Calculated properties

Nb$_{2}$GeSe$_{2}$ (R$\bar{3}$m), -3.6% uniaxial strain parallel to [1$\bar{1}$00] by PBEsol+DMFT -> calculated band gap 0.0 eV